First-principles data

## clean Pt(111) surface versus an a-SiO2 surface with 4.1 OH groups per nm², initial uptake of bis(ethylbenzene)molybdenum with no inhibitor, precursor gas at 10 Pa
transition-state theory on optB88-vdW//r²SCAN+rVV10 (no better than guessing on published processes) results
remark: r2SCAN+rVV10 missed its lab check on sticking probabilities; first steps on ideal surfaces, not a film's selectivity; one patch of a glass that a learned potential made; the limits are for a further step that takes 1 s or no time; the slab has a lower form; this approach missed its lab check on selectivity; uptake on Pt(111) may be too high; uptake on SiO2 is rough
lower limit of log10 of the uptake rate on Pt(111) over that on SiO2 (150 °C): 0.0
lower limit of log10 of the uptake rate on Pt(111) over that on SiO2 (250 °C): 2.0
lower limit of log10 of the uptake rate on Pt(111) over that on SiO2 (350 °C): 2.6
upper limit of log10 of the uptake rate on Pt(111) over that on SiO2 (150 °C): 3.2
upper limit of log10 of the uptake rate on Pt(111) over that on SiO2 (250 °C): 6.3
upper limit of log10 of the uptake rate on Pt(111) over that on SiO2 (350 °C): 8.4